r2SCAN+rVV10 predicts that one He atom in compacted amorphous SiO2 (closest guest–host pair He···O at 2.23 Å, in one cell's bottleneck, bounded by a ring of 8 Si plus 8 O and centred 1.93 Å from the nearest atom of the glass without the guest) (remark: the glass is a bond-switching model) has a jump length across the barrier of 2.0 Å, a maximum net host-atom displacement Δr_max for the jump of 0.4 Å, a hopping barrier for that one jump from its shallower minimum, using coarser settings of 0.08 eV and a diffusion barrier of that individual hop from its more stable site, with coarser settings of 0.19 eV.
r2SCAN+rVV10 gives one NH3 molecule in H-containing amorphous SiOCN (11 at.% H, simulated as Si40O40N18C10H14) (at one cell's bottleneck, in a ring of 8 Si, 1 C, 2 N and 5 O atoms, centred 2.03 Å from the nearest atom of the undisturbed glass, closest contact H to H 2.07 Å) (remark: the glass is a bond-switching model) a jump length across the barrier of 4.6 Å, a maximum net host-atom displacement Δr_max for the jump of 0.2 Å, a hopping barrier for that one jump from its shallower minimum, using coarser settings of 0.66 eV and a diffusion barrier of that individual hop from its more stable site, with coarser settings of 0.91 eV.